Computed values

We ran r2SCANh on LaPaS4 (R-3m, no. 166) and found that its ε(0) is 19.0.
When Y2Te4O11 (C2/c) is calculated with PBE0, the ε(0) is 21.5.
When MgO6Pt3 (Cmmm, no. 65) is calculated with HSE06, the ε(0) is 11.6.
We ran r2SCAN+U, with HSE06's ε∞ on Ba2Mo3O10 (C2/m) and found that its ε(0) is 40.6.
We ran r2SCAN+U, with HSE06's ε∞ on Fe2V4O13 (iron tetrapolyvanadate) (P2_1/c, no. 14) and found that its ε(0) is 11.5.
When Cu2B2Se3S (C2) is calculated with r²SCAN, the ε(0) is 9.8.
We ran r2SCAN+U, with HSE06's ε∞ on Mg2MnF6 (P-31m) and found that its ε(0) is 6.1.
When InO8V3 (P1, no. 1) is calculated with r2SCAN+U, with HSE06's ε∞, the ε(0) is 15.2.
We ran r2SCAN+rVV10 on Mg5STe4 (I-4m2, no. 119) and found that its ε(0) is 7.3.
When KCaBO3 (C2/c) is calculated with r2SCAN0, the ε(0) is 8.1.
When Mg4Mo2O9 (P-3c1) is calculated with HSE06, the ε(0) is 19.7.
We ran r2SCAN+rVV10 on plagionite (Pb5S17Sb8) and found that its ε(0) is 41.0. As measured, Pb5S17Sb8 (C2/c) has a static permittivity of 180 (295 K, at 10 GHz).